r2SCAN+rVV10 run on pristine β-Ga2O3(010), surface Ga atom (bonded to 3 O, and to N of the adsorbate; level with the adsorbate-free surface's top heavy atom; one of 2 alike) beside the adsorbed product of the step Hf(NMe2)4 → Hf(NMe2)3* + NMe2*, adsorbed at a surface density of 0.73 × 10¹⁴ per cm² (remark: the surface is metastable, as it has a lower form; the product may have lower forms) finished: minimum Ga–O bond length = 1.78 Å, maximum Ga–O bond length = 1.89 Å, surface–adsorbate Ga–N bond length = 2.02 Å